- Mg6CrZnO8 (P4/mmm), N substituting for O (next to 4 Mg and 2 Zn), 1 in 16: DFT (PBE) (remark: doubtful: it includes the strain energy of another functional's geometry) substitution energy 2.47 eV